Computed values

| Compound | System | Method | Remark | Result |
|---|---|---|---|---|
| decomposition of adsorbed RuO₃(OH) to adsorbed RuO₃ and adsorbed OH on the Ru(101̄5) surface | - | harmonic transition-state theory on optB88-vdW//rev-vdW-DF2 | the same calculation in rev-vdW-DF2 missed its lab check on barriers | 200 °C forward rate constant, log10(k/s⁻¹) 10.5; 300 °C forward rate constant, log10(k/s⁻¹) 11.0; 400 °C forward rate constant, log10(k/s⁻¹) 11.4; log10 of the backward rate constant in site⁻¹ s⁻¹ at 300 °C and unit coverages 4.9 |
| the reaction MoCp(CO)2(NO)* → Mo(cyclo[CCHCHCHCH])(CO)2(NO)* + H* on Mo(110) precovered with 4.6 H per nm² | 1.75 nm² cell | harmonic transition-state theory on r2SCAN+rVV10//rev-vdW-DF2 | the same calculation in rev-vdW-DF2 missed its lab check on clean surfaces' barriers; the barrier may be too high, as the path starts above the reactants' lowest state; may be too fast, as any rise to the separated fragments isn't counted | 200 °C forward rate constant, log10(k/s⁻¹) -1.6; 300 °C forward rate constant, log10(k/s⁻¹) 1.1; 400 °C forward rate constant, log10(k/s⁻¹) 3.0; log10 γ (reaction probability per gas-phase collision with the surface, no blocking by the layer, 300 °C) 0.0 |